Calculated properties

## ordered Cd$_{0.25}$Zn$_{0.75}$S$_{0.75}$Se$_{0.25}$ (P3m1, No. 156)
PET-OMAD-S (machine-learned potential) results
Voigt–Reuss–Hill shear modulus: 26.59 GPa
Hill-averaged Young's modulus: 70.51 GPa
C11: 103.1 GPa
C12: 51.33 GPa
C13: 43.35 GPa
C33: 125.2 GPa

## intermetallic FeCo$_{3}$Mn$_{4}$ (Im$\bar{3}$m, No. 229)
PET-OMat-S (machine-learned potential) results
Voigt–Reuss–Hill shear modulus: 93.75 GPa
Hill-averaged Young's modulus: 233.6 GPa
C11: 240.9 GPa
C12: 109.2 GPa
C44: 118.8 GPa
VRH Poisson's ratio: 0.246

## Ga$_{3}$AlB$_{3}$N$_{7}$ (R3m, No. 160)
PET-OMAD-S (machine-learned potential) results
Voigt–Reuss–Hill shear modulus: 116.6 GPa
Hill-averaged Young's modulus: 299.8 GPa
C11: 354.4 GPa
C12: 181.7 GPa
C13: 112.6 GPa
C33: 596.9 GPa

## yttrium silicide Y$_{2}$Si$_{3}$ (Fdd2, No. 43)
PET-OMAD-S (machine-learned potential) results
Voigt–Reuss–Hill shear modulus: 42.80 GPa
Hill-averaged Young's modulus: 110.9 GPa
VRH Poisson's ratio: 0.295
isotropic aggregate V$_{P}$: 5.665 km s⁻¹
S-wave velocity of the polycrystalline material: 3.052 km s⁻¹
Θ$_{D}$ (elastic): 380.5 K

## TiFeCoGa (F-43m)
DFT-r2SCAN results
Voigt–Reuss–Hill shear modulus: 135.6 GPa
Hill-averaged Young's modulus: 335.5 GPa
C11: 376.9 GPa
C12: 130.2 GPa
C44: 144.5 GPa
VRH Poisson's ratio: 0.237

## Ce$_{2}$N$_{2}$Te (P$\bar{3}$m1, No. 164)
PET-OMat-S (machine-learned potential) results
Voigt–Reuss–Hill shear modulus: 46.03 GPa
Hill-averaged Young's modulus: 117.9 GPa
C11: 147.9 GPa
C12: 69.19 GPa
C13: 57.77 GPa
C33: 142.6 GPa

## barium thallium sulfide BaTl$_{2}$S$_{4}$ (Cccm, No. 66)
PET-OMat-S (machine-learned potential) results
Voigt–Reuss–Hill shear modulus: 12.75 GPa
Hill-averaged Young's modulus: 32.87 GPa
VRH Poisson's ratio: 0.289
isotropic aggregate V$_{P}$: 2.852 km s⁻¹
S-wave velocity of the polycrystalline material: 1.555 km s⁻¹
Θ$_{D}$ (elastic): 165.6 K

## Ba$_{4}$C$_{3}$F (Pm$\bar{3}$m, No. 221)
SevenNet-0 (machine-learned potential) results
remark: doubtful: the cell is unstable against strain in DFT
Voigt–Reuss–Hill shear modulus: 18.07 GPa
Hill-averaged Young's modulus: 47.98 GPa
C11: 68.80 GPa
C12: 35.30 GPa
C44: 19.00 GPa
VRH Poisson's ratio: 0.328

## CaCoS$_{2}$O$_{8}$ (C2/m, No. 12)
PET-OMat-S (machine-learned potential) results
Voigt–Reuss–Hill shear modulus: 33.55 GPa
Hill-averaged Young's modulus: 84.63 GPa
VRH Poisson's ratio: 0.261
isotropic aggregate V$_{P}$: 5.767 km s⁻¹
S-wave velocity of the polycrystalline material: 3.279 km s⁻¹
Θ$_{D}$ (elastic): 462.6 K

## intermetallic TaAgNiCu (I$\bar{4}$m2, No. 119)
MACE-MPA-0 (machine-learned potential) results
Voigt–Reuss–Hill shear modulus: 50.94 GPa
Hill-averaged Young's modulus: 139.0 GPa
C11: 191.9 GPa
C12: 157.6 GPa
C13: 151.7 GPa
C33: 234.2 GPa

## scandium gallium nitride Sc$_{5}$GaN$_{6}$ (P2/m, No. 10)
PET-OMAD-S (machine-learned potential) results
Voigt–Reuss–Hill shear modulus: 139.6 GPa
Hill-averaged Young's modulus: 337.8 GPa
VRH Poisson's ratio: 0.210
isotropic aggregate V$_{P}$: 8.880 km s⁻¹
S-wave velocity of the polycrystalline material: 5.383 km s⁻¹
Θ$_{D}$ (elastic): 799.5 K

## ordered Zr$_{0.5}$Ti$_{0.25}$Hf$_{0.25}$N (I4/mmm, No. 139)
SevenNet-0 (machine-learned potential) results
Voigt–Reuss–Hill shear modulus: 101.1 GPa
Hill-averaged Young's modulus: 270.2 GPa
C11: 516.2 GPa
C12: 156.5 GPa
C13: 155.5 GPa
C33: 503.4 GPa